According to PBEsol, MgAuAl4 (C2/m) (remark: without LO-TO splitting) has a top optical phonon of 326 cm⁻¹.
At the LDA level, In3AlAs4 (R3m) (+2.4% uniaxial strain along [11-20]) (remark: without LO-TO splitting) shows a top optical phonon of 355 cm⁻¹.
At the r2SCAN level, Ba2PbGeO6 (P21) (remark: without LO-TO splitting) shows a top optical phonon of 781 cm⁻¹.
At the PBEsol level, GeSi2N4 (Fd-3m) (remark: without LO-TO splitting) shows a top optical phonon of 927 cm⁻¹.
According to PBEsol, Rb3VO4 (I-42m) (using the K3VO4 cell parameters) (remark: without LO-TO splitting) has a top optical phonon of 848 cm⁻¹.
At the HSE06 level, Ni3PdIn8 (Pm-3m) (remark: without LO-TO splitting) shows a top optical phonon of 187 cm⁻¹.
According to r2SCAN, CuHg2InS4 (Cm) (remark: without LO-TO splitting) has a top optical phonon of 316 cm⁻¹.
According to PBEsol, HfGe2TiO8 (Imm2) (remark: without LO-TO splitting) has a top optical phonon of 823 cm⁻¹.